Formula & Symmetry & Case & Functional & m_e* [m₀] \\
\hline
ScCuZr2O6 & I-42m & - & PBEsol & 0.45 \\
HgIn2As2Br2 & C2 & +2.25% shear strain between [001] and [010] & PBE & 0.29 \\